According to DFT-r2SCAN, a (100)-oriented surface of MgAc2O4 [I4/mmm] (5.9 Å film) has a surface energy of 1.39 J m⁻².
At the HSE03 level, a (11-20)-oriented surface of GaAlAsSb [R3m] (10.4 Å film) (remark: doubtful: it includes the strain energy of another functional's geometry) shows a surface energy of 0.57 J m⁻².